Calculated properties

* SiO<sub>2</sub> (amorphous, surface OH: 4.1 nm⁻²), band of the symmetric Si-O stretch of OH bonded to Si (one mode per cell) at the reacting site before the step O-H* + (O)2Hf(NEtMe)2* → (O)3Hf(NEtMe)* + HNEtMe (earlier: Hf(NEtMe)4 binds at O-H and loses NEtMe as HNEtMe, then the grafted group loses NEtMe as HNEtMe to another O-H), 1.5 nm² cell: r2SCAN+rVV10 (remark: not checked against measurements; one small patch, and a learned potential made the glass) per-cell infrared absorption intensity for light polarized normal to the surface 34 km/mol
* H-passivated Si(100)-2×1 surface made up of H–Si–Si–H dimers, band of the Mo-Si stretch of Si bonded to Mo and three Si (mixed with the motion of the slab's own bonds; one mode per cell) at the reacting site after the step Si-H* + Mo(NtBu)2(NMe2)2 → Si-Mo(NtBu)2(NMe2)* + HNMe2, 1.2 nm² cell: r2SCAN+rVV10 (remark: not checked against measurements; the product may have lower forms) per-cell infrared absorption intensity for light polarized normal to the surface 0.0 km/mol
* β-Si3N4(0001) with 6.0 NH2 and 6.0 NH per nm², band of the N-H stretch of weakly hydrogen-bonded NH bonded to two Si (2 modes per cell) at the reacting site before the step N-H* + SiCl4 → N-SiCl3* + HCl, 1.5 nm² cell: DFT (PBEsol) (remark: not checked against measurements; rough, from few k-points) infrared intensity per cell, sum of the two in-plane polarizations 850 km/mol
* pristine Ru(0001) slab, band of the symmetric C-H stretch of CH2 bonded to C and three Ru (one mode per cell) at the reacting site before the step ZnEt* → Zn* + Et* (earlier: ZnEt2 dissociates at its bond to Et), 1.0 nm² cell: DFT (PBEsol) (remark: not checked against measurements) per-cell infrared absorption intensity for light polarized normal to the surface 1.5 km/mol
* pristine Co(0001) slab, band of the C-C stretch of CH bonded to two C (mixed with the bend of CH bonded to two C and Co; the highest in wavenumber of 4 such; 2 modes per cell) at the reacting site after the step aniline → NHPh* + H* (aniline dissociates at a bond to H), 0.8 nm² cell: DFT (PBEsol) (remark: not checked against measurements; the product may have lower forms) per-cell infrared absorption intensity for light polarized normal to the surface 0.9 km/mol
* amorphous InGaZnO4 with 6.9 OH per nm², band of the O-H stretch of weakly hydrogen-bonded OH bonded to two Zn (one mode per cell) at the reacting site after the step O-H* + HfCl4 → O-HfCl3* + HCl, 1.2 nm² cell: DFT (PBEsol) (remark: not checked against measurements; one small patch, and a learned potential made the glass; the product may have lower forms) per-cell infrared absorption intensity for light polarized normal to the surface 81 km/mol
* OH-covered monoclinic HfO<sub>2</sub>(-111) (2.3 terminal OH nm⁻², 2.3 bridging OH nm⁻²), band of the skeletal bend at CH bonded to two C (mixed with the C-C stretch of CH bonded to two C; C-N stretch of NH bonded to C and Hf; the highest in wavenumber of 3 such; one mode per cell) at the reacting site after the step OH* + aniline → NHPh* + H2O, 1.3 nm² cell: rev-vdW-DF2 (remark: not checked against measurements; the product may have lower forms) per-cell infrared absorption intensity for light polarized normal to the surface 1.9 km/mol
* 2×1 reconstruction of clean Si<sub>0.5</sub>Ge<sub>0.5</sub>(001), band of the Si-Si stretch of SiH2 bonded to two Si (mixed with the Si-Si stretch of SiH3 bonded to Si; one mode per cell) at the reacting site after the step Si2H6(g) → Si2H5* + H* (at the two atoms of one dimer (bare Si and bare Si)), 2.5 nm² cell: DFT (PBEsol) (remark: not checked against measurements; the product may have lower forms; rough, from few k-points) infrared intensity per cell, sum of the two in-plane polarizations 7.5 km/mol
* AlN(10-10), with one NH2 on each top Al and one H on each top N, band of the symmetric N-H stretch of NH2 bonded to Al and Hf (one mode per cell) at the reacting site before the step N-H* + N-Hf(NH2)3* → (N)2Hf(NH2)2* + NH3 (earlier: HfCl4 binds at N-H and loses Cl as HCl, then NH3 replaces the grafted group's Cl with NH2, releasing HCl (three times)), 0.9 nm² cell: DFT (PBEsol) (remark: not checked against measurements; another conformer than in r2SCAN+rVV10) per-cell infrared absorption intensity for light polarized normal to the surface 2.1 km/mol
* pristine Mo(110) slab, band of the Si-H stretch of SiH bonded to three Mo (one mode per cell) at the reacting site after the step SiH4 → SiH3* + H*, 1.1 nm² cell: DFT (PBEsol) (remark: not checked against measurements; the product may have lower forms) per-cell infrared absorption intensity for light polarized normal to the surface 29 km/mol
* hydroxylated α-Al2O3(1-102), with 4.1 terminal OH and 4.1 bridging OH per nm², band of the symmetric C-H stretch of CH3 bonded to Si (3 modes per cell) at the reacting site after the step O-H* + SiMe3(NMe2) → O-SiMe3* + HNMe2, 1.2 nm² cell: rev-vdW-DF2 (remark: not checked against measurements; the product may have lower forms) per-cell infrared absorption intensity for light polarized normal to the surface 1.6 km/mol